According to HISS, Cl on O's site in amorphous InGaZnO4 of low density (5.24 g/cm³) (at an O site originally bonded to Zn at 2.02 Å, Zn at 2.04 Å, In at 2.22 Å, In at 2.23 Å) (remark: a learned potential made the glass; not checked against measurements; one site in one model) has a reaction energy ΔE for V_O (charge 0) + ½Cl$_{2}$ → filled site (charge +1) with E$_{F}$ at the conduction band minimum (negative if favourable) of -2.64 eV and a reaction energy ΔE for V_O (charge +2) + ½Cl$_{2}$ → filled site (charge +1) with E$_{F}$ at the conduction band minimum (negative if favourable) of -3.46 eV.